First-principles data

Formula; Space group; Case; observed; Method; Remark; Magnetic moment per atom [Bohr magnetons per atom]
H2InFeO4; No. 6; -; -; r²SCAN; -; 0.0
ReMo3S8; No. 187; +3% biaxial (0001) strain at constant perpendicular cell length; -; PBE+D3(BJ); -; 0.0
LiAg3Rh2O6; C2/m; +4.5% uniaxial strain along [001]; -; PBE; doubtful: the smearing may have much effect on the result; 0.2
Co2Na2K4O5; No. 136; -; -; PBE+U; -; 0.0
TiP; No. 187; -; -; LDA; -; 0.2
CrAgSSe; No. 160; at 1.5 GPa; -; SCAN; -; 0.8
Fe2Mn; I4/mmm; -1.5% uniaxial strain along [110]; -; PBEsol; doubtful; 0.7
TiMoTe4; No. 123; -; -; r²SCAN; -; 0.5
Zn4MnS5; No. 156; [0001]–[1-100] shear strain: +4.5%; -; PBE; -; 0.5
FeKF3; No. 140; -; -; vdW-DF-C09; -; 0.8
Mn9InGa2; P-62m; +2% biaxial strain in the (0001) plane, other dimensions held; -; PBEsol; doubtful; 0.4
RuV2CoO6; No. 146; +2% biaxial strain parallel to (0001); -; rSCAN; doubtful: the run may have ended in a false, metastable or unconverged electronic or spin state; 0.4
Ca2Fe2O5; Cc; -; -; PBE+U; -; 0.0
HfCoLa2O6; No. 225; -; -; HSE06; not the ground state; 0.3
MnHfSr2O6; No. 225; -; -; PBE+U; -; 0.0
InCrO3; R3c; -; -; WC; -; 0.6
Al2TiLa3O9; No. 65; -; -; LDA; -; 0.1
VNaS2; No. 12; +4.5% biaxial strain parallel to (001); -; PBE; -; 0.0
Ru2SrBaO6; No. 44; -; -; LDA; -; 0.3
VSe2; No. 58; -; -; AM05; -; 0.3
tetragonal WNiSr2O6; -; -; -; SCAN; -; 0.2
NiCdSe2; No. 160; +1.6% biaxial strain parallel to (0001); -; r²SCAN; -; 0.4
cubic FeLaO3; No. 221; at 4 GPa; FeLaO3 (orthorhombic perovskite, Pnma) at ambient pressure: saturation moment per atom 0.0088 μB (single crystal, in a saturating field, weak ferromagnetic moment of canted antiferromagnet); PBE; doubtful; 0.5
MnPtSb; F-43m; -; saturation moment per atom 1.33 μB (C1_b half-Heusler); vdW-DF-cx; -; 1.3